Crystal; System; Theory; Remark; Result
the reaction AlCpI2* → AlI2* + (Cp)* on Al/Rh-terminated RhAl(110); -; optB88-vdW//rev-vdW-DF2; "this method puts whole depositions too far uphill; a pose with a barely broken bond is lower"; reaction energy (each species adsorbed separately) 0.02 eV
gas-phase dissociative ionization e⁻ + SnMeF3 → SnF3 + CH3⁺ + 2 e⁻; -; ωB97M-V//ωB97X-D3(BJ); not checked against measurements; thermochemical threshold energy at 0 K 12.79 eV
an isolated pair of neutral Se and Br atoms; lowest electronic state found, spin-unrestricted; scalar-relativistic r2SCAN; -; expectation value of S² (2.2 Å apart) 0.75
α-Ge; divacancy (V2), at the measured lattice, charge -3, spin 1/2, about C1 symmetry, nucleus: Ge with 3 Ge at 2.49 to 2.53 Å, 4.28 Å from the atom with the most spin; HSE; "probably depends on the cell's size; sensitive to the k-mesh; rough, as it's sensitive to the k-mesh; the isotropic part lacks core polarization"; "principal ⁷³Ge hyperfine value (smallest in size) 41.0 MHz; principal ⁷³Ge hyperfine value (middle in size) 41.9 MHz; principal ⁷³Ge hyperfine value (largest in size) 45.8 MHz"